Calculated properties

free pair of neutral hydrogen and gold atoms, lowest-lying state found, taken as positive with the positive pole at Au
functional: scalar-relativistic r²SCAN
dipole moment at R = 0.07 Å: 0.14 D
dipole moment at R = 0.1 Å: 0.14 D
dipole moment at R = 0.125 Å: 0.15 D
dipole moment at R = 0.15 Å: 0.17 D
dipole moment at R = 0.2 Å: 0.20 D
dipole moment at R = 0.25 Å: 0.26 D

gaseous Ta2I10, from the crystal with space group P-1, 1 formula unit per primitive cell, hypothetical packing copied from the Nb analogue
functional: rev-vdW-DF2
total dipole moment μ_tot: 0.00 D
lowest ω_harm: 22 cm⁻¹
mean Ta–I bond distance: 2.766 Å